compound  symmetry  case  functional  remark  result
RbNiO$_6$I  P312, trigonal  -  DFT-LDA  -  m$_h$* (harmonic average over directions) 3.791 m₀
Hg$_3$Be$_5$S$_7$Se  P3m1, trigonal  -  GLLB-SC  -  m$_h$* (harmonic average over directions) 0.737 m₀
BaHfBi$_2$O$_8$  C2/m, monoclinic  -  DFT-LDA  doubtful  m$_h$* (harmonic average over directions) 4.279 m₀
SnGeO$_3$  P$\bar{3}$1m, trigonal  -  r2SCAN meta-GGA  doubtful  m$_h$* (harmonic average over directions) 3.456 m₀
ordered Cd$_2$Sn$_{0.5}$Si$_{0.5}$O$_4$  P2/m, monoclinic  under 4.5 GPa  LAK  -  m$_h$* (harmonic average over directions) 5.735 m₀
In$_3$GaAl$_3$P$_7$  R3m, rhombohedral  (0001) in-plane biaxial strain of +2%  r2SCAN meta-GGA  -  m$_h$* (harmonic average over directions) 0.307 m₀; total energy per atom referenced to zero strain 9.289 meV atom⁻¹; average in-plane stress (tensile positive) 3.229 GPa
Mg3Cd2ZnS6  P-4m2  -  GLLB-SC  -  m$_h$* (harmonic average over directions) 0.658 m₀
C$_6$H$_4$S$_4$  P2$_1$/c, monoclinic  under 6 GPa  PBEsol+D3(BJ)  -  m$_h$* (harmonic average over directions) 1.378 m₀